Within LAK, Hf4Ga2GeC (P-3m1, no. 164) is found to have an electronic density of states near the Fermi level (within about 0.2 eV) of 0.552 states/eV per atom. Within r²SCAN-L, AlB2-type tantalum diboride ([0001]–[11-20] shear strain: +3.6%) is found to have an electronic density of states near the Fermi level (within about 0.2 eV) of 0.345 states/eV per atom, an average band velocity magnitude at E_F of 8.404 10⁵ m/s, a ΔE vs. the undeformed cell of 7.889 meV per atom and a shear stress component of 7.577 GPa.